{"compound": "the coherent interface of Cu(111) with two sheets of h-BN", "system": "matched at 1:1 surface cells, rotated by 0°, BN strained by 0.7% and 0.7%", "method": "RPBE+D4", "remark": "not checked against measurements; an idealized interface", "W_cl inside Cu (interfacial Cu layer stays attached) [J m⁻²]": 4.05}
{"compound": "coincidence interface of Cu(111) with two sheets of 2H-MoS2", "system": "matched at 19:12 surface cells, rotated by 6.6°, MoS2 strained by -0.2% and -0.2%", "method": "r2SCAN+rVV10", "remark": "not checked against measurements; an idealized interface", "W_cl inside Cu (interfacial Cu layer stays attached) [J m⁻²]": 3.53}
{"compound": "the coincidence interface of Cu(111) with Ta-terminated rock-salt TaN(111)", "system": "matched at 13:9 surface cells, rotated by 13.9°, TaN strained by -2.3% and -2.3%", "method": "RPBE", "remark": "not checked against measurements; an idealized interface; the partner has distorted", "W_cl inside Cu (interfacial Cu layer stays attached) [J m⁻²]": 1.98}
{"compound": "the coincidence interface of Cu(111) with Ti-terminated TiN(111)", "system": "matched at 4:3 surface cells, rotated by 30°, TiN strained by -2.4% and -2.4%", "method": "RPBE", "remark": "not checked against measurements; an idealized interface", "W_cl inside Cu (interfacial Cu layer stays attached) [J m⁻²]": 2.13}